TASK on r2SCAN geometries predicts that InGaZnO4 (R3m) with Br on 1.56% of the O sites (7.7×10²⁰ cm⁻³) (crystal with Ga and Zn in separate layers, periodic array of neutral dopants, site beside 1 Ga and 3 Zn, at the undoped r2SCAN lattice, no spin-orbit coupling) (remark: not checked against measurements) has a dopant scattering potential for electrons (rms matrix element times cell volume, between states 0.60 Å⁻¹ apart and 1.09 eV from the band edge) of 7 eV Å³. LAK on r2SCAN geometries gives F-doped MgZnO₂ (Pmc2₁) with 1.56% of the O sites replaced by F (6.6×10²⁰ cm⁻³) (ordered alloy, periodic array of neutral dopants, site beside 2 Mg and 2 Zn, at the undoped r2SCAN lattice, site symmetry m, no spin-orbit coupling) (remark: not checked against measurements; another form is close in energy, and other methods may prefer it) a dopant scattering potential for electrons (rms matrix element times cell volume, between states 0.56 Å⁻¹ apart and 0.78 eV from the band edge) of 110 eV Å³. TASK on r2SCAN geometries gives F-43m InSb containing 4.5×10²⁰ cm⁻³ of As_Sb defects (3.12% of Sb sites) (ordered neutral dopants, r2SCAN+rVV10 lattice parameters of the pristine host, spin-orbit coupling neglected) (remark: not checked against measurements) a dopant scattering potential for electrons (rms matrix element times cell volume, between states 0.83 Å⁻¹ apart and 0.74 eV from the band edge) of 120 eV Å³. TASK on r2SCAN geometries gives F-43m AlAs containing 6.8×10²⁰ cm⁻³ of S_As defects (3.12% of As sites) (neutral dopants on a regular lattice, r2SCAN cell of the dopant-free crystal, SOC off) (remark: not checked against measurements) a dopant scattering potential for electrons (rms matrix element times cell volume, between states 1.11 Å⁻¹ apart and 0.00 eV from the band edge) of 32 eV Å³.